DFT results

[PBE0-D3(BJ)/SMD//B3LYP-D4] aqueous Si(OH)3-Cl + HF reaction (Si-Cl cleavage), 3 further explicit waters, etchant at 1 mol/L, an alternative to the lowest path found, associative path (remark: this method missed its lab check): overall free-energy barrier ΔG‡ (25 °C, largest climb from the reactants or any earlier minimum) = 50.1 kJ/mol
[ωB97M-V/C-PCM//B3LYP-D4] Ge–O bond cleavage in Ge(GeH3)3–OH (germanium cluster model) by HCl in aqueous solution, 3 further explicit waters, etchant at 1 mol/L, its parts already together, direct path with no adduct (remark: this method missed its lab check): Δ‡G at 25 °C (greatest increase from the reactants or any preceding local minimum, counting those off the path) = 47.3 kJ/mol, log10 of the per-bond transition state theory rate in s⁻¹ at 25 °C with 1 M preformed etchant complex = 4.5
[ωB97M-V/C-PCM//B3LYP-D4] aqueous-phase Si–H scission of SiF3-H by the HF2⁻ ion, 3 further explicit waters, etchant at 1 mol/L, associative path (remark: this method missed its lab check; rough, as its top isn't a saddle): overall free-energy barrier ΔG‡ (25 °C, largest climb from the reactants or any earlier minimum) = 35.4 kJ/mol, log10 of the Eyring rate constant per bond (s⁻¹) at 25 °C and 1 M etchant = 6.6
[DLPNO-CCSD(T)/CBS//B3LYP-D4 plus ωB97M-V/SMD solvation] hydrolytic Si–N scission by the acid H3O⁺(aq) in a Si(NH2)F2-NHSiH3 cluster representing silicon nitride, 3 further explicit waters, etchant at 1 mol/L, an alternative to the lowest path found, associative path (remark: this method missed its lab check; ωB97M-V's Si-N barriers are far below those from measured etch rates): overall free-energy barrier ΔG‡ (25 °C, largest climb from the reactants or any earlier minimum) = 46.1 kJ/mol
[PBE0-D3(BJ)/SMD//B3LYP-D4] aqueous cleavage of the Si-N bond of Si(NHSiH3)3-NH2 (a cluster model of silicon nitride) by HO2⁻ (keeping its O-O bond), 3 further explicit waters, etchant at 1 mol/L, associative path (remark: this method missed its lab check; ωB97M-V's Si-N barriers are far below those from measured etch rates): overall free-energy barrier ΔG‡ (25 °C, largest climb from the reactants or any earlier minimum) = 55.8 kJ/mol, log10 of the Eyring rate constant per bond (s⁻¹) at 25 °C and 1 M etchant = 3.0
[PBE0-D3(BJ)/SMD//B3LYP-D4] aqueous Ga(OH)2(H2O)-OGa(OH)2(H2O) + NH3 reaction (Ga–O cleavage, Ga2O3 cluster model), 3 further explicit waters, etchant at 1 mol/L, a path on which the metal first binds the new group (remark: this method missed its lab check; the metal has fewer neighbors than in many solids, so may react far more easily than its film; the metal may hold too few waters; ωB97M-V's barriers on metals are below measured ones; forms with a further bridge, which can be much lower, were left out): overall free-energy barrier ΔG‡ (25 °C, largest climb from the reactants or any earlier minimum) = 42.4 kJ/mol, log10 of the Eyring rate constant per bond (s⁻¹) at 25 °C and 1 M etchant = 5.4
[DLPNO-CCSD(T)/CBS//B3LYP-D4 plus ωB97M-V/SMD solvation] Si-Si cleavage step of a-Si etching by aqueous HF2⁻ (modeled at SiH2-SiH2 in the ring cluster SiH2(SiH2)3), 3 further explicit waters, etchant at 1 mol/L, associative path (remark: this method missed its lab check): overall free-energy barrier ΔG‡ (25 °C, largest climb from the reactants or any earlier minimum) = 63.8 kJ/mol, log10 of the Eyring rate constant per bond (s⁻¹) at 25 °C and 1 M etchant = 1.6
[LC-ωPBE-D3(BJ)/SMD//B3LYP-D4] Si-N bond breaking by H2O (H3PO4-assisted, aqueous, Si3N4 cluster model Si(NH2)3-NHSi(OH)3), 3 further explicit waters, etchant at 1 mol/L, associative path (remark: this method missed its lab check; probably overstates the barrier, as another protonated group would leave first; another path, with a much lower barrier, may be taken instead; ωB97M-V's Si-N barriers are far below those from measured etch rates): Δ‡G at 25 °C (greatest increase from the reactants or any preceding local minimum, counting those off the path) = 99.3 kJ/mol, log10 of the Eyring rate constant per bond (s⁻¹) at 25 °C and 1 M etchant = -4.6
[r²SCAN-D4/SMD//B3LYP-D4] aqueous Ga(OH)2(H2O)-SbH2 + HBr reaction (Ga–Sb cleavage, GaSb cluster model), 3 further explicit waters, etchant at 1 mol/L, its parts already together, direct path with no adduct (remark: this method missed its lab check; a lower path may exist; the metal has fewer neighbors than in many solids, so may react far more easily than its film; the metal may hold too few waters; ωB97M-V's barriers on metals are below measured ones): overall free-energy barrier ΔG‡ (25 °C, largest climb from the reactants or any earlier minimum) = 75.5 kJ/mol, log10 of the per-bond transition state theory rate in s⁻¹ at 25 °C with 1 M preformed etchant complex = -0.4
[ωB97M-V/SMD//B3LYP-D4] the aqueous cleavage of the Si-Si bond of Si(SiH3)F2-SiH3 (a cluster model of silicon) by water (helped by F⁻), 3 further explicit waters, etchant at 1 mol/L, an alternative to the lowest path found, associative path (remark: this method missed its lab check): overall free-energy barrier ΔG‡ (25 °C, largest climb from the reactants or any earlier minimum) = 70.6 kJ/mol
[ωB97M-V/C-PCM//B3LYP-D4] the aqueous cleavage of the Si-O bond of Si(OH)2F-OSi(OH)3 (a cluster model of SiO2) by OH⁻, no further explicit waters, etchant at 1 mol/L, associative path (remark: this method missed its lab check; with so few waters the separated reactants lie too high, so the etchant seems too reactive): overall free-energy barrier ΔG‡ (25 °C, largest climb from the reactants or any earlier minimum) = 37.1 kJ/mol, log10 of the Eyring rate constant per bond (s⁻¹) at 25 °C and 1 M etchant = 6.3
[ωB97M-V/SMD//B3LYP-D4] rupture of the Si–O bond of SiF3-OSiH3 (a molecular model of SiO2) on water attack assisted by 1,2-diaminoethane in aqueous medium, 3 further explicit waters, etchant at 1 mol/L, an alternative to the lowest path found, associative path (remark: this method missed its lab check; rough, as a constrained structure stands in for a saddle): overall free-energy barrier ΔG‡ (25 °C, largest climb from the reactants or any earlier minimum) = 39.0 kJ/mol
[r²SCAN-D4/SMD//B3LYP-D4] Si-Cl bond cleavage in Si(SiH3)3-Cl (cluster model of halogen-etched Si) by aqueous HF2⁻, 3 further explicit waters, etchant at 1 mol/L, direct path with no adduct (remark: this method missed its lab check; rough, as its top isn't a saddle): Δ‡G at 25 °C (greatest increase from the reactants or any preceding local minimum, counting those off the path) = 67.8 kJ/mol, log10 of the Eyring rate constant per bond (s⁻¹) at 25 °C and 1 M etchant = 0.9
[ωB97M-V/C-PCM//B3LYP-D4] cleavage of the Si–H bond in the Si(SiH3)F2–H cluster model of silicon by F⁻ in aqueous solution, 3 further explicit waters, etchant at 1 mol/L, an alternative to the lowest path found, associative path (remark: this method missed its lab check): overall free-energy barrier ΔG‡ (25 °C, largest climb from the reactants or any earlier minimum) = 102.9 kJ/mol
[r²SCAN-D4/SMD//B3LYP-D4] aqueous Ge(OH)3-F + H3PO4 reaction (Ge-F cleavage), 3 further explicit waters, etchant at 1 mol/L, associative path (remark: this method missed its lab check): overall free-energy barrier ΔG‡ (25 °C, largest climb from the reactants or any earlier minimum) = 38.0 kJ/mol, log10 of the Eyring rate constant per bond (s⁻¹) at 25 °C and 1 M etchant = 6.1
[ωB97M-V/SMD//B3LYP-D4] the aqueous cleavage of the Si-N bond of Si(NH2)2F-NH2 (a cluster model of silicon nitride) by water, 3 further explicit waters, in pure water, an alternative to the lowest path found, associative path (remark: this method missed its lab check; ωB97M-V's Si-N barriers are far below those from measured etch rates): overall free-energy barrier ΔG‡ (25 °C, largest climb from the reactants or any earlier minimum) = 70.2 kJ/mol
[LC-ωPBE-D3(BJ)/SMD//B3LYP-D4] cleavage of the Si–C bond in Si(OH)3-CH2SiH3 (model cluster for SiC or SiCO) by aqueous HF2⁻, 4 further explicit waters, etchant at 1 mol/L, associative path (remark: this method missed its lab check): overall free-energy barrier ΔG‡ (25 °C, largest climb from the reactants or any earlier minimum) = 155.4 kJ/mol, log10 of the Eyring rate constant per bond (s⁻¹) at 25 °C and 1 M etchant = -14.4
[ωB97M-V/C-PCM//B3LYP-D4] acid hydrolysis of the Sn–N bond by aqueous H3O⁺ in the Sn(OH)3-NHSn(OH)3 cluster model of an oxidized tin nitride surface, 3 further explicit waters, etchant at 1 mol/L, hydrolysis (remark: this method missed its lab check; rough, as its top isn't a saddle; the metal has fewer neighbors than in many solids, so may react far more easily than its film; the metal may hold too few waters; ωB97M-V's barriers on metals are below measured ones; forms with a further bridge, which can be much lower, were left out): overall free-energy barrier ΔG‡ (25 °C, largest climb from the reactants or any earlier minimum) = 53.0 kJ/mol, log10 of the Eyring rate constant per bond (s⁻¹) at 25 °C and 1 M etchant = 3.5
[r²SCAN-D4/SMD//B3LYP-D4] the aqueous cleavage of the Si-O bond of SiF3-OSiH3 (a cluster model of SiO2) by OH⁻ with N(CH3)4⁺, 3 further explicit waters, etchant at 1 mol/L, its parts already together, an alternative to the lowest path found, associative path (remark: this method missed its lab check; rough, as a constrained structure stands in for a saddle): overall free-energy barrier ΔG‡ (25 °C, largest climb from the reactants or any earlier minimum) = 62.8 kJ/mol
[LC-ωPBE-D3(BJ)/SMD//B3LYP-D4] oxidation of the Ge–H bond in the Ge cluster model GeH(GeH3)(OH)-H by H2O2 in aqueous solution, 3 further explicit waters, etchant at 1 mol/L, one-step oxidation (remark: this method missed its lab check; B3LYP-D4 and ωB97M-V disagree, so the saddle may be misplaced; ωB97M-V's barriers for Ge and SiGe are far above those from measured etch rates): overall free-energy barrier ΔG‡ (25 °C, largest climb from the reactants or any earlier minimum) = 183.9 kJ/mol, log10 of the Eyring rate constant per bond (s⁻¹) at 25 °C and 1 M etchant = -19.4
[ωB97M-V/SMD//B3LYP-D4] the aqueous cleavage of the Ge-Si bond of Ge(OSiH3)3-SiH3 (a cluster model of SiGe under its native oxide) by water, 3 further explicit waters, in pure water, direct path with no adduct (remark: this method missed its lab check; ωB97M-V's barriers for Ge and SiGe are far above those from measured etch rates): overall free-energy barrier ΔG‡ (25 °C, largest climb from the reactants or any earlier minimum) = 183.6 kJ/mol, log10(k_Eyring/s⁻¹) per bond at 25 °C in pure water = -19.4
[r²SCAN-D4/SMD//B3LYP-D4] aqueous-phase water attack that cleaves the Si-C bond of a low-k carbon-doped oxide model (the SiF3-CH3 cluster), 4 further explicit waters, in pure water, associative path (remark: this method missed its lab check): overall free-energy barrier ΔG‡ (25 °C, largest climb from the reactants or any earlier minimum) = 131.9 kJ/mol, log10(k_Eyring/s⁻¹) per bond at 25 °C in pure water = -10.3
[PBE0-D3(BJ)/SMD//B3LYP-D4] the aqueous cleavage of the Si-N bond of Si(OH)2F-NHSiH3 (a cluster model of silicon nitride) by water (helped by H3PO4), 3 further explicit waters, etchant at 1 mol/L, associative path (remark: this method missed its lab check; ωB97M-V's Si-N barriers are far below those from measured etch rates): overall free-energy barrier ΔG‡ (25 °C, largest climb from the reactants or any earlier minimum) = 37.7 kJ/mol, log10 of the Eyring rate constant per bond (s⁻¹) at 25 °C and 1 M etchant = 6.2
[PBE0-D3(BJ)/SMD//B3LYP-D4] aqueous cleavage of the Si-O bond of Si(CH(CH3)2)(OH)2-OSiH3 (a cluster model of a low-k film or a silane's monolayer) by HF, 3 further explicit waters, etchant at 1 mol/L, associative path (remark: this method missed its lab check): overall free-energy barrier ΔG‡ (25 °C, largest climb from the reactants or any earlier minimum) = 69.4 kJ/mol, log10 of the Eyring rate constant per bond (s⁻¹) at 25 °C and 1 M etchant = 0.6
[r²SCAN-D4/SMD//B3LYP-D4] aqueous Zr(OH)2F-OZr(OH)3 + HF reaction (Zr–O cleavage, ZrO2 cluster model), 3 further explicit waters, etchant at 1 mol/L, an alternative to the lowest path found, a path on which the metal first binds the new group (remark: this method missed its lab check; the metal has fewer neighbors than in many solids, so may react far more easily than its film; the metal may hold too few waters; ωB97M-V's barriers on metals are below measured ones; forms with a further bridge, which can be much lower, were left out): overall free-energy barrier ΔG‡ (25 °C, largest climb from the reactants or any earlier minimum) = 43.8 kJ/mol
[LC-ωPBE-D3(BJ)/SMD//B3LYP-D4] the aqueous oxidation of the In-As bond of In(OH)2(H2O)-AsH2 (a cluster model of InAs) by Cl2, 3 further explicit waters, etchant at 1 mol/L, multistep oxidation (remark: this method missed its lab check; the metal has fewer neighbors than in many solids, so may react far more easily than its film; the metal may hold too few waters; ωB97M-V's barriers on metals are below measured ones): overall free-energy barrier ΔG‡ (25 °C, largest climb from the reactants or any earlier minimum) = 36.4 kJ/mol, log10 of the Eyring rate constant per bond (s⁻¹) at 25 °C and 1 M etchant = 6.4
[LC-ωPBE-D3(BJ)/SMD//B3LYP-D4] the aqueous cleavage of the Si-O bond of Si(OSiH3)2F-OSiH3 (a cluster model of SiO2) by H2SO4, 3 further explicit waters, etchant at 1 mol/L, its parts already together, associative path (remark: this method missed its lab check): overall free-energy barrier ΔG‡ (25 °C, largest climb from the reactants or any earlier minimum) = 74.5 kJ/mol, log10 of the per-bond transition state theory rate in s⁻¹ at 25 °C with 1 M preformed etchant complex = -0.3
[ωB97M-V/C-PCM//B3LYP-D4] aqueous In(OH)F(H2O)-OIn(OH)2(H2O) + HCl reaction (In–O cleavage, In2O3 cluster model), 3 further explicit waters, etchant at 1 mol/L, its parts already together, a path on which the metal first binds the new group (remark: this method missed its lab check; the metal has fewer neighbors than in many solids, so may react far more easily than its film; the metal may hold too few waters; ωB97M-V's barriers on metals are below measured ones; forms with a further bridge, which can be much lower, were left out): overall free-energy barrier ΔG‡ (25 °C, largest climb from the reactants or any earlier minimum) = 60.5 kJ/mol, log10 of the per-bond transition state theory rate in s⁻¹ at 25 °C with 1 M preformed etchant complex = 2.2
[LC-ωPBE-D3(BJ)/SMD//B3LYP-D4] low-k OSG hydrolysis in water with H3PO4 assisting (cluster Si(CH3)2(OH)-OSiH3, Si-O bond broken), 3 further explicit waters, etchant at 1 mol/L, associative path (remark: this method missed its lab check): overall free-energy barrier ΔG‡ (25 °C, largest climb from the reactants or any earlier minimum) = 98.3 kJ/mol, log10 of the Eyring rate constant per bond (s⁻¹) at 25 °C and 1 M etchant = -4.4
[ωB97M-V/C-PCM//B3LYP-D4] Si-N bond breaking by H2O (H3PO4-assisted, aqueous, Si3N4 cluster model SiH(OH)2-NHSiH3), 3 further explicit waters, etchant at 1 mol/L, associative path (remark: this method missed its lab check; ωB97M-V's Si-N barriers are far below those from measured etch rates): overall free-energy barrier ΔG‡ (25 °C, largest climb from the reactants or any earlier minimum) = 46.1 kJ/mol, log10 of the Eyring rate constant per bond (s⁻¹) at 25 °C and 1 M etchant = 4.7
[PBE0-D3(BJ)/SMD//B3LYP-D4] F⁻-mediated aqueous Si–N bond hydrolysis in the Si(NH2)3-NHSiH3 cluster model of SiN_x, 3 further explicit waters, etchant at 1 mol/L, associative path (remark: this method missed its lab check; ωB97M-V's Si-N barriers are far below those from measured etch rates): overall free-energy barrier ΔG‡ (25 °C, largest climb from the reactants or any earlier minimum) = 76.9 kJ/mol, log10 of the Eyring rate constant per bond (s⁻¹) at 25 °C and 1 M etchant = -0.7
[LC-ωPBE-D3(BJ)/SMD//B3LYP-D4] the aqueous cleavage of the Si-Si bond of Si(OH)F2-SiH3 (a cluster model of silicon) by water, 3 further explicit waters, in pure water, associative path (remark: this method missed its lab check): overall free-energy barrier ΔG‡ (25 °C, largest climb from the reactants or any earlier minimum) = 109.0 kJ/mol, log10(k_Eyring/s⁻¹) per bond at 25 °C in pure water = -6.3